SevenNet-0 (machine-learned potential) predicts that Li substituting for Ga in TiCu6Ga (P4/mmm) (1 in 4) has an energy of substitution of 0.31 eV.
WC predicts that Ta on the Ti site (8-fold site) in hexagonal titanium germanide Ti5Ge3 (P63/mcm) (on 1 of 20 sublattice sites) (remark: doubtful: it includes the strain energy of another functional's geometry) has an energy of substitution of 0.65 eV.
DFT (PBEsol) gives N on the S site in Zr2CS MAX phase (on 1 of 8 sublattice sites) an energy of substitution of 1.65 eV.
PBE+D3(BJ) predicts that P substituting for S (site 1 of 2) in SnSSe (P3m1) (1 in 8) has an energy of substitution of 1.88 eV.
DFT (PBEsol) gives Au substituting for Co in CoSi2 (R-3m) (under -1% of biaxial strain in the (111) plane, 1 in 8) an energy of substitution of 2.26 eV.
DFT (PBEsol) gives Zn substituting for Ga in GaAs (I-4m2) (under -3% of biaxial strain in the (001) plane, 1 in 16) (remark: doubtful) an energy of substitution of 0.50 eV.
PET-OMAD-S (machine-learned potential) gives Ag substituting for In in LuAu2In (Fm-3m) (1 in 8) an energy of substitution of 0.56 eV.
DFT (PBEsol) predicts that Ge on the As site (next to 1 Al and 3 Ga) in monoclinic gallium aluminum arsenide Ga2AlAs3 (Cm) (biaxial ε∥ = -1% on (001), doping level 1/15) has an energy of substitution of 1.28 eV.